Computed values

Q: What does PBE+D3(BJ) give for the (010) surface of Ba₂LaO₆Sb (space group C2/m, monoclinic) (slab thickness = 6.1 Å)?
A: The surface energy is 1.37 J/m2.

Q: What does r²SCAN give for the (10-10) surface of ThNiIn (space group P-62m) (18.8 Å film)?
A: The work function is 3.06 eV.